DFT results

We ran r2SCAN with semicore states on a Ga atom (bonded to 4 O at 1.78 to 1.96 Å) in amorphous Ga<sub>2</sub>O<sub>3</sub> (defect-free quenched configuration #6) (remark: such values missed their lab check; a learned potential made the glass) and found that its ⁷¹Ga NMR quadrupolar coupling parameter C_Q is 36.8 MHz.

When a Ga atom (bonded to 4 O at 1.84 to 1.88 Å) (the lower in coupling of 2 such) in amorphous In-Ga oxide (In:Ga = 1:5) (defect-free, quenched sample 8) is calculated with LAK on r2SCAN geometries (remark: such values missed their lab check; a learned potential made the glass), the ⁷¹Ga NMR quadrupolar coupling parameter C_Q is -15.8 MHz.

When a Ga atom (bonded to 4 O; 3.50 Å from the defect) at an O vacancy holding two H (charge +2; as one H on metal and a hydroxyl; the missing O was bonded to 1 In and 2 Ga; nearest metals Ga at 1.9 Å, In at 2.1 Å, Ga at 2.5 Å, In at 3.1 Å and Ga at 3.5 Å) in a-In–Ga–Zn–O with cation ratio In:Ga:Zn = 2:3:1 is calculated with LAK on r2SCAN geometries (remark: such values missed their lab check; a learned potential made the glass), the ⁷¹Ga NMR quadrupolar coupling parameter C_Q is -17.5 MHz.

When a Ga atom (with a share of the trapped electrons; neighbours O at 1.85, 1.93 and 2.05 Å; nearest metal Zn at 2.54 Å; 1.77 Å from the defect) at an O vacancy holding one H (charge -1; as H on metal; the missing O was bonded to 2 Ga and 2 Zn; nearest metals Ga at 1.8 Å, Zn at 2.1 Å, Zn at 2.1 Å, Ga at 2.4 Å and Ga at 3.3 Å) in amorphous gallium zinc oxide with an atomic Ga:Zn ratio of 2:1 is calculated with HSE06 on r2SCAN geometries (remark: such values missed their lab check; a learned potential made the glass; metals trap two of the electrons; includes a lasting rearrangement of the glass), the ⁷¹Ga NMR quadrupolar coupling parameter C_Q is 30.0 MHz and the asymmetry parameter of the nuclear quadrupole interaction is 0.82.

When a Ga atom (bonded to 4 O; 2.88 Å from the defect) at an O vacancy with one H 2.4 Å away (charge -1; as H on metal; the missing O was bonded to 2 Ga and 1 Zn; the metals nearest to the vacant site are Ga at 1.5 Å, Zn at 1.7 Å, Ga at 2.1 Å, Ga at 2.6 Å and Ga at 2.9 Å) in amorphous gallium zinc oxide with an atomic Ga:Zn ratio of 5:1 is calculated with r²SCAN (remark: such values missed their lab check; a learned potential made the glass; metals trap two of the electrons), the ⁷¹Ga NMR quadrupolar coupling parameter C_Q is 13.2 MHz and the asymmetry parameter of the nuclear quadrupole interaction is 0.62.

We ran r2SCAN with semicore states on a Ga atom (bonded to 4 O at 1.80 to 1.86 Å) in amorphous In-Ga-Zn oxide (In:Ga:Zn = 1:4:1) (defect-free, quenched sample 6) (remark: such values missed their lab check; a learned potential made the glass) and found that its ⁷¹Ga NMR quadrupolar coupling parameter C_Q is -19.6 MHz.

When a Ga atom (bonded to 5 O; 3.38 Å from the defect) at interstitial H (charge -1; as a hydroxyl; nearest metals Ga at 2.4 Å, Ga at 2.4 Å, Ga at 2.5 Å, Ga at 2.7 Å and In at 2.9 Å) in amorphous In-Ga oxide (In:Ga = 1:2) is calculated with LAK on r2SCAN geometries (remark: such values missed their lab check; a learned potential made the glass; metals trap two of the electrons, and in HSE06 such forms are almost never as stable as charge +1; includes a lasting rearrangement of the glass), the ⁷¹Ga NMR quadrupolar coupling parameter C_Q is -19.3 MHz.

When a Ga atom (bonded to 4 O; 3.91 Å from the defect) at an O vacancy (charge 0; the missing O was bonded to 1 In and 2 Ga; nearest metals Ga at 1.4 Å, In at 1.9 Å, Ga at 2.2 Å, In at 3.6 Å and Ga at 3.7 Å) in amorphous indium gallium oxide with an atomic In:Ga ratio of 1:1 is calculated with LAK on r2SCAN geometries (remark: such values missed their lab check; a learned potential made the glass), the ⁷¹Ga NMR quadrupolar coupling parameter C_Q is -10.3 MHz.

When a Ga atom (bonded to 4 O; 2.70 Å from the defect) at an O vacancy holding one H (charge +1; as H on metal; the missing O was bonded to 2 Ga and 1 Zn; nearest metals Ga at 1.6 Å, Zn at 2.6 Å, Ga at 2.7 Å, Ga at 2.9 Å and Ga at 3.1 Å) in a-In–Ga–Zn–O with cation ratio In:Ga:Zn = 1:2:1 is calculated with HSE06 on r2SCAN geometries (remark: such values missed their lab check; a learned potential made the glass), the ⁷¹Ga NMR quadrupolar coupling parameter C_Q is 29.1 MHz.

We ran LAK on r2SCAN geometries on a Ga atom (bonded to 4 O; 3.31 Å from the defect) at an O vacancy (charge 0; the missing O was bonded to 1 Ga and 3 Zn; nearest metals Zn at 1.6 Å, Zn at 1.6 Å, Zn at 1.9 Å, Ga at 2.2 Å and Ga at 3.2 Å) in amorphous gallium zinc oxide with an atomic Ga:Zn ratio of 1:1 (remark: such values missed their lab check; a learned potential made the glass) and found that its ⁷¹Ga NMR quadrupolar coupling parameter C_Q is -7.2 MHz.

When a Ga atom (with a share of the trapped electrons; neighbours O at 1.91, 1.94 and 1.95 Å; nearest metal Zn at 2.42 Å; 1.6 Å from the defect) at an O vacancy with one H 2.8 Å away (charge -1; as H on metal; the missing O was bonded to 1 Ga and 2 Zn; the metals nearest to the vacant site are Zn at 1.5 Å, Ga at 1.6 Å, Zn at 1.9 Å, Zn at 3.2 Å and Zn at 3.5 Å) in amorphous gallium zinc oxide with an atomic Ga:Zn ratio of 1:5 is calculated with HSE06 on r2SCAN geometries (remark: such values missed their lab check; a learned potential made the glass; metals trap two of the electrons, and in HSE06 such forms are almost never as stable as charge +1), the ⁷¹Ga NMR quadrupolar coupling parameter C_Q is 25.0 MHz and the asymmetry parameter of the nuclear quadrupole interaction is 0.80.

When a Ga atom (bonded to 6 O; 3.48 Å from the defect) at an O vacancy holding one H (charge -1; as H on metal; the missing O was bonded to 2 In and 1 Ga; nearest metals Ga at 1.9 Å, In at 2.1 Å, In at 2.3 Å, In at 3.2 Å and Ga at 3.3 Å) in amorphous indium gallium oxide with an atomic In:Ga ratio of 2:1 is calculated with HSE06 on r2SCAN geometries (remark: such values missed their lab check; a learned potential made the glass; metals trap two of the electrons, and in HSE06 such forms are almost never as stable as charge +1), the ⁷¹Ga NMR quadrupolar coupling parameter C_Q is 27.4 MHz.